First-principles data

rVV10 gives GePTe3 (space group R-3, #148) ((0001) in-plane biaxial strain of -3%) (remark: without LO-TO splitting) a highest optical phonon frequency at Γ of 268 cm-1.
HSE gives BaSrBi2O2Te3 (space group Cm) a computed VBM–CBM gap of 1.66 eV.